With r2SCAN, we obtain for O at the (21-31) twin boundary in hcp Ru (interstitial, 1.07 solute atoms per nm²) a shortest O–Ru interatomic distance of 1.97 Å, a QTAIM (Bader) atomic charge of the O solute of -0.98 e and a change in grain boundary normal expansion with respect to the clean boundary of 0.07 Å.